Simulation summary

r²SCAN run on UPd2Ga in Pnma finished: ρ = 11.49 g/cm^3, energy above the convex hull of competing phases = 2 meV per atom, energy of cohesion = 4.74 eV atom⁻¹, DOS at the Fermi level = 0.56 per eV per atom